rutile TiO2 supercell (8 formula units) containing 1 oxygen vacancy and 2 Y substituting for Ti, lowest arrangement found, (110) film clamped to the lattice of SnO2, space group Imm2 by r2SCAN+rVV10 (remark: not checked against measurements; for one orientation of the dopants; the film keeps a shear from its dopants' order) => in-plane strain εa imposed through the basal lattice constant (tensile > 0) 0.20 %, in-plane film strain due to the mismatch in c (positive if tensile) 2.05 %
rutile TiO2 with 2 Sc for Ti and 1 O vacancy in 8 formula units, lowest arrangement found, (110) film clamped to the lattice of MoO2, space group Cm by LDA (remark: not checked against measurements; for one orientation of the dopants; the film keeps a shear from its dopants' order) => in-plane strain εa imposed through the basal lattice constant (tensile > 0) 4.75 %, in-plane film strain due to the mismatch in c (positive if tensile) -8.77 %